At the LDA level, the hexagonal ReO3(10-10) surface (P6/mmm) (slab thickness = 6.2 Å) (remark: doubtful: it includes the strain energy of another functional's geometry) shows a surface formation energy of 1.2 J m⁻².

According to SOGGA, the orthorhombic Cr2O3(010) surface (Immm) (slab thickness = 5.8 Å) (remark: not the ground state) has a surface formation energy of 1.3 J m⁻².